DFT results

| formula | space group | case | theory | ideal tensile strength [GPa] | tensile strain at the peak stress [%] |
|---|---|---|---|---|---|
| orthorhombic copper dinitrate | Cmc21 | along: 0 1 0 | r2SCAN+U+rVV10 | 1.4 | 12 |
| orthorhombic Cs2Ir5O10 | Amm2 | along: 1 0 0 | DFT-r2SCAN | 2.2 | 20 |
| triclinic Cu3B2O6 | P-1 | along: 6 0 -1 | r2SCAN+U+rVV10 | 4.9 | 15 |